Formula, Case, Functional, q_Hirshfeld(B) [e], Hirshfeld fragment charge per coordinated methyl group [e], Hirshfeld charge on the trichlorosilyl ligand [e], Unpaired spin population on boron from Hirshfeld analysis, sum of Hirshfeld atomic spin populations within each CH3 ligand, Hirshfeld spin population on the trichlorosilyl ligand
gaseous BMe2(SiCl3)⁻, "doublet, anion of: dimethyl(trichlorosilyl)borane", ωB97X-D3(BJ), -0.12, -0.19, -0.51, 0.45, 0.09, 0.36